First-principles data

freestanding (010)-oriented monoclinic ZrO<sub>2</sub> (P21/c) thin film with a thickness of 6 cation layers, with 2 adsorbed HCl per face in a 27 Å² surface unit cell
functional: HSE06 on r²SCAN+rVV10 geometries
remark: not checked against measurements; sensitive to the arrangement of H; the k-mesh can miss a band edge
ionisation energy (mean of both faces): 8.54 eV
electron affinity (mean of both faces): 4.03 eV
calculated band gap (counting any surface states): 4.5 eV

vacuum-separated HfO<sub>2</sub> (110) slab containing 2 cation planes and constructed from the tetragonal structure (space group P42/nmc), indexed with a = 3.6 Å, b = 3.6 Å, c = 5.2 Å, 2 × (O → 2 F) per 26 Å² surface cell on each side
functional: HSE06 on r²SCAN+rVV10 geometries
remark: not checked against measurements; the film left that phase as it relaxed, and what it became depends on the search; the k-mesh can miss a band edge
ionisation energy (mean of both faces): 8.56 eV
electron affinity (mean of both faces): 2.19 eV
calculated band gap (counting any surface states): 6.4 eV

polar o-phase (Pca21) Hf<sub>0.5</sub>Zr<sub>0.5</sub>O<sub>2</sub> (111) film with 5 layers of metal ions and vacuum on both sides, polar axis c, Hf and Zr in alternate planes, with 1 × (3 O replaced by 2 N) on each face per 45 Å² cell
functional: one-shot HSE06 on r²SCAN+rVV10 orbitals and geometries
remark: not checked against measurements; the k-mesh can miss a band edge
ionisation energy (polarization's positive face): 5.38 eV
ionisation energy (polarization's negative face): 6.67 eV
electron affinity (polarization's positive face): 1.63 eV
electron affinity (polarization's negative face): 2.92 eV
calculated band gap (counting any surface states): 3.8 eV